DFT results

Crystal & Space group & System & Functional & Remark & Result \\
\hline
FrLi2AgS2 & C2/m & - & PBEsol & - & isotropic aggregate VP 2.216 km/s; isotropic aggregate VS 1.237 km/s; Debye temperature ΘD from the average sound velocity 129.8 K \\
Sr4Mg2In6Al7Cd & C2 & close pair & HSE06 & doubtful: it includes the strain energy of another functional's geometry & defect–defect interaction energy (negative if attractive) 0.137 eV \\
rhombohedral cesium hexafluorobromate(V) & R-3m & (11-20) facet, 11.5 Å thin film & r2SCAN & - & calculated band-gap energy 3.89 eV \\
AuBe5-type UPt5 & - & Au_{Pt} (6-fold site), 5% Au-doped & HISS & - & average DOS within approximately ±0.4 eV of the Fermi level 0.410 states/eV per atom; spin polarisation of the electronic states near the Fermi level 0.93 %; net spin magnetic moment per cell 7.973 μB; largest atomic spin magnetic moment 1.948 μB \\